First-principles data

| Crystal | Case | Theory | Result |
|---|---|---|---|
| clean (100)-oriented TiN surface | surface Ti atom (bonded to 5 N, and to 2 C of the adsorbate; 0.1 Å below the adsorbate-free surface's top heavy atom; one of 2 alike) beside intact adsorbed pyridine, areal coverage of 0.86 per square nanometer | r2SCAN on r2SCAN+rVV10 geometries | Bader charge of Ti (ground state) 1.84 e; Bader charge of Ti (with the core hole, counting its charge) 1.46 e |
| isolated Na⁰–Mg⁰ atom pair | lowest unrestricted SCF solution located | scalar-relativistic r2SCAN | net number of unpaired spins (0.1 Å apart) 3; net number of unpaired spins (0.125 Å apart) 1; net number of unpaired spins (0.15 Å apart) 1; net number of unpaired spins (0.2 Å apart) 1; net number of unpaired spins (0.25 Å apart) 1; net number of unpaired spins (0.3 Å apart) 1 |